Computed values

r2SCAN+rVV10 gives monoclinic MoTa3S8 [Cm, monoclinic] (remark: doubtful: it includes the strain energy of another functional's geometry) a formation energy per atom of -1.20 eV atom⁻¹.
DFT-PBEsol gives trigonal AlSc2N3(10-10) surface [P-3m1, trigonal] (10.8-Å-thick slab) an E_vac − E_VBM of 4.01 eV.
MACE-MPA-0+D3(BJ) (machine-learned potential) gives rhombohedral InScO3 [R32, rhombohedral] a GH of 69.87 GPa, a polycrystalline Young's modulus (Hill) of 183.9 GPa, an elastic tensor component C11 of 278.0 GPa, an elastic tensor component C12 of 140.1 GPa, an elastic tensor component C13 of 111.2 GPa and an elastic tensor component C33 of 229.7 GPa.
DFT-PBEsol predicts that cubic Al4ZnMgSe8 [F-43m, cubic] has a K0 of 71 GPa.
SCAN predicts that ZrP [Fm-3m] (remark: doubtful: the k-mesh, or the interpolation on it, may be too coarse) has an electronic DOS in a window of about ±0.4 eV centered on the Fermi energy of 0.450 states/eV per atom.
DFT-PBE gives orthorhombic HfGeSi2O8 [Pmmm, orthorhombic] an average volume per atom of 9.8 Å^3/atom.
DFT-r2SCAN gives Ge replacing Ga (site 2 of 3) in rhombohedral AlGa3O6 [R3, rhombohedral] (with 16.7% germanium) a net magnetic moment of the simulation cell (spin only) of 0.952 μ_B and a largest single-site spin moment (m_max) of 0.198 μ_B.
DFT (LDA) gives a slab cut parallel to the (111) plane of CaF2 (ca. 9 Å thick, outermost fluorine exchanged for bromine) an electron affinity χ of 3.74 eV.
DFT-PBE gives B1 YN(001) surface (12.3-Å-thick slab) a γ_surf of 0.99 J/m2.
MACE-MPA-0 (machine-learned potential) gives In2Ga2PSb3 [Cm] a formation energy per atom of -0.14 eV atom⁻¹.
GFN1-xTB (tight binding) predicts that Ge replacing Si in tetragonal SiC7 [P-42m, tetragonal] (-1% biaxial strain in the (001) plane, 1/4 doping) has a calculated widest DOS gap near the Fermi level EF of 4.536 eV and a calculated occupied-unoccupied gap of 4.536 eV.
DFT-r2SCAN gives CaPbTi2O6 [Pmm2] (remark: doubtful: it includes the strain energy of another functional's geometry) a formation energy per atom of -3.01 eV atom⁻¹.
DFT-PBE predicts that orthorhombic ZnHg2Te3 [Imm2, orthorhombic] has a GH of 15.62 GPa, a polycrystalline Young's modulus (Hill) of 41.15 GPa, a polycrystalline Poisson's ratio ν (Hill average) of 0.317, an aggregate compressional wave velocity VP of 2.904 km s⁻¹, a speed of sound (shear waves, polycrystal) of 1.503 km s⁻¹ and a Debye temperature from elastic wave velocities of 154.6 K.
DFT-PBE gives a neutral Li interstitial in α-Zn3P2 [P42/nmc, tetragonal] (40-atom supercell) a largest host-atom relaxation distance of 0.192 Å.
DFT-PBE predicts that a neutral Li vacancy (site 1 of 2) in hexagonal NbCo3Li2O8 [P63mc, hexagonal] (28-atom supercell) has an average outward relaxation of the first-neighbor shell around the defect of 0.033 Å and a largest host-atom relaxation distance of 0.064 Å.
r2SCAN+D3(BJ) gives C replacing N (site 4 of 4) in alpha-Si3N4 (site fraction 1/16) (remark: doubtful: it includes the strain energy of another functional's geometry) a substitutional energy of 3.96 eV.
PET-OMat-S (machine-learned potential) gives neutral Zr on the Hf site (site 2 of 2) in tetragonal ZrHf3O8 [P-4m2, tetragonal] (supercell size: 48 atoms, reference: pure elements) a defect formation enthalpy ΔHf of 0.27 eV.
MACE-MPA-0 (machine-learned potential) gives cubic AgSe(110) surface [F-43m, cubic] (10.5-Å-thick slab) a γ_surf of 0.17 J/m2.
DFT-PBEsol predicts that hexagonal WMoN2(11-20) surface [P-6m2, hexagonal] (4.3-Å-thick slab) has a calculated Eg of 0.00 eV.
DFT-r2SCAN gives Sb replacing Ge in cubic Si7Ge [P-43m, cubic] (site fraction 1/4) (remark: doubtful) a net magnetic moment of the simulation cell (spin only) of 0.272 μ_B and a largest single-site spin moment (m_max) of 0.006 μ_B.
DFT (LDA) gives a freestanding sheet of YCI an E_vac − EF of 4.64 eV.
GLLB-SC gives monoclinic MoWS2Se2 [Cm, monoclinic] a hole conductivity effective mass (directional harmonic mean) of 0.784 mₑ.
DFT-PBEsol gives trigonal BaSi2(11-20) surface (8.1-Å-thick slab) a mean NN distance of 2.733 Å, a film thickness measured between the outermost atomic centers of 6.683 Å and a shortest interatomic distance of 2.357 Å.
DFT (LDA) gives FeB-type TiSi(001) surface (9.9-Å-thick slab) an E_vac − EF of 4.32 eV.
DFT-PBE predicts that N replacing O in tetragonal In2MnO4 [I41/amd, tetragonal] (site fraction 1/16) has a net magnetic moment of the simulation cell (spin only) of 1 μ_B and a largest single-site spin moment (m_max) of 3.978 μ_B.
DFT-r2SCAN gives hcp Cd an electronic DOS in a window of about ±0.4 eV centered on the Fermi energy of 0.237 states/eV per atom.
DFT (LDA) gives Sr2CoH6 [Fm-3m] an electronic DOS in a window of about ±0.2 eV centered on the Fermi energy of 0.175 states/eV per atom.
DFT-r2SCAN gives γ-P3N5(100) surface (3.9-Å-thick slab) an electron affinity χ of 4.99 eV.
PBEsol+D3(BJ) gives Bi4AsTe3SeBr [Cm] an excess enthalpy over a mechanical mixture of C2/m Bi4AsTe4Br and C2/m Bi4AsSe4Br of 7.056 meV atom⁻¹.
WC gives As replacing Si in cubic NiCo3Si8 [Pm-3m, cubic] (site fraction 1/16) an electronic DOS in a window of about ±0.4 eV centered on the Fermi energy of 0.254 states/eV per atom.
DFT-PBE predicts that hexagonal Au2PtIr(11-20) surface [P-6m2, hexagonal] (4.1-Å-thick slab) (remark: doubtful) has an electronic DOS in a window of about ±0.2 eV centered on the Fermi energy of 1.247 states/eV per atom.
DFT-PBE predicts that monoclinic NbTa7C8 [C2/m, monoclinic] has a unit-cell parameter a of 20.77 Å, a lattice parameter b of 3.163 Å and a c-axis length of 5.483 Å.